Computed values

[DFT-LDA] ScBiSe2Te (R3m): average volume per atom = 27 Å^3/atom